Computed values

According to r2SCAN+D3(BJ), C22H24Se4 in P-1 (on the lattice of C22H24S4) has a mean nearest-neighbor separation of 1.216 Å and a mean distance between the selenium site and the 2 closest atoms of 1.893 Å.